{"compound": "LaTaAs", "space_group": "P4/nmm", "system": "in the unit cell of LaZrAs", "method": "optB88-vdW", "density of electronic states g(E) within roughly 0.2 eV on either side of the Fermi level [states/eV per atom]": 1.004}
{"compound": "VIr3", "space_group": "P63/mmc", "method": "WC", "remark": "doubtful", "density of electronic states g(E) within roughly 0.2 eV on either side of the Fermi level [states/eV per atom]": 0.390}
{"compound": "BaPtZn2Si", "space_group": "I4mm", "method": "BLYP", "density of electronic states g(E) within roughly 0.2 eV on either side of the Fermi level [states/eV per atom]": 0.425}
{"compound": "C3Si2", "space_group": "Imm2", "method": "r²SCAN", "density of electronic states g(E) within roughly 0.2 eV on either side of the Fermi level [states/eV per atom]": 0.132}
{"compound": "CaLaCoNi", "space_group": "Amm2", "method": "optB88-vdW", "density of electronic states g(E) within roughly 0.2 eV on either side of the Fermi level [states/eV per atom]": 0.699, "Fermi velocity averaged over the Fermi surface [10⁵ m/s]": 2.176}
{"compound": "Ta2V3Mn", "space_group": "R-3m", "method": "PBEsol+SOC", "density of electronic states g(E) within roughly 0.2 eV on either side of the Fermi level [states/eV per atom]": 0.495}
{"compound": "Y2Ge", "space_group": "R-3m", "method": "PBEsol", "density of electronic states g(E) within roughly 0.2 eV on either side of the Fermi level [states/eV per atom]": 1.116, "Fermi velocity averaged over the Fermi surface [10⁵ m/s]": 2.377}
{"compound": "Ti3ZnC", "space_group": "Pm-3m", "method": "rSCAN", "density of electronic states g(E) within roughly 0.2 eV on either side of the Fermi level [states/eV per atom]": 0.594}
{"compound": "Ga2AlNSb2", "space_group": "I-4m2", "method": "PBEsol", "density of electronic states g(E) within roughly 0.2 eV on either side of the Fermi level [states/eV per atom]": 0.350}
{"compound": "PtNi3", "space_group": "R-3m", "system": "[1-100]–[0001] shear strain: +4.5%", "method": "PBEsol+SOC", "density of electronic states g(E) within roughly 0.2 eV on either side of the Fermi level [states/eV per atom]": 1.683, "highest spin magnetic moment among all atomic sites [Bohr magnetons]": 0.699, "max. abs. orbital moment on a single atom [Bohr magnetons]": 0.062}
{"compound": "NbPt2S5Se", "space_group": "P3m1", "method": "GFN1-xTB (tight binding)", "remark": "doubtful: it relaxed to a cell whose proportions differ from the given one's by over 8%", "density of electronic states g(E) within roughly 0.2 eV on either side of the Fermi level [states/eV per atom]": 0.687}
{"compound": "TaNb2Cr2Mo", "space_group": "Cmmm", "system": "biaxial ε∥ = +2.4%, (010) plane", "method": "HSE06", "density of electronic states g(E) within roughly 0.2 eV on either side of the Fermi level [states/eV per atom]": 0.686, "elastic strain energy [meV per atom]": 20.44, "average in-plane stress (tensile positive) [GPa]": 7.952}